Crystal; Space group; System; Method; Remark; Result
TiMoSi4; F222; -; r²SCAN; -; density of states within about 0.4 eV of the Fermi energy 0.338 states/eV per atom
thenardite (Na2SO4); Fddd; -; HSE06@PBE; -; calculated band gap 7.33 eV
Na2MgSeS; I212121, no. 24; -; GGA-PBEsol; -; static ε_r 7.0
ordered Sn0.25Ge0.625Si0.125; R3m, no. 160; -; GGA-PBEsol; -; density of states within about 0.4 eV of the Fermi energy 0.090 states/eV per atom
La2Zn; I4/mcm, no. 140; -; GGA-PBEsol; -; K_0 43 GPa
ScCu2InO4; C2/m, no. 12; -; MACE-MPA-0+D3(BJ) (machine-learned potential); -; lowest ω_opt(Γ) (< 0 if imaginary) 79.70 cm^-1
WMoTe4; Pmn21; sheet, 1 layer; PET-OMAD-S (machine-learned potential); doubtful: it includes the strain energy of another functional's geometry; E_form -0.14 eV/atom
TaMoGeSi3; P4mm; Zn substituting for Si (next to 1 Ge, 4 Mo, 4 Si and 1 Ta), 8.33% Zn; LDA; -; density of states within about 0.4 eV of the Fermi energy 0.304 states/eV per atom
PdIn; R-3m, no. 166; Cd dopant on an In site, 1 in 16; PET-MAD-S 1.6 (machine-learned potential); -; substitutional energy 0.26 eV
WVS4; P-6m2, no. 187; As dopant on a S site (next to 3 V), 25% As; GGA-PBEsol; -; "density of states within about 0.4 eV of the Fermi energy 0.431 states/eV per atom; degree of spin polarisation around E_F 14.41 %; total spin magnetic moment of the cell 0.368 Bohr magnetons; maximum local spin moment 0.335 Bohr magnetons"
Ba2OI2; Ibam, no. 72; -; B3LYP; -; "calculated max. energy gap near E_F 4.288 eV; calculated HOMO-LUMO energy gap ΔE_HL 4.288 eV"
AgCuS; Cmcm, no. 63; neutral S on the Ag site, 24-atom cell, from the pure elements; MACE-MPA-0 (machine-learned potential); -; formation energy E_f 0.93 eV
ordered In0.25Ga0.5Al0.25As; Cm, no. 8; -; HSEsol; -; calculated band gap 0.82 eV
ordered Hf0.5Zr0.5SeTe; Pm, no. 6; neutral missing Zr atom, 24-atom cell, from the pure elements; rev-vdW-DF2; doubtful: it includes the strain energy of another functional's geometry; formation energy E_f 4.70 eV
MoSeTe; P-6m2, no. 187; As dopant on a Se site, 1 in 8; PBE+D3(BJ); -; substitutional energy 1.11 eV
CdHg6Se2Te5; R3m; Sb substituting for Te (site 5 of 5), 6.67% Sb; GGA-PBE; -; calculated HOMO-LUMO energy gap ΔE_HL 0.000 eV